First-principles data

| Formula | Symmetry | Method | Average Bader volume of Au [Å^3] | Average Bader volume of Zn [Å^3] |
|---|---|---|---|---|
| Au4Zn3 | R-3 | r2SCAN meta-GGA | 19.5 | 11.3 |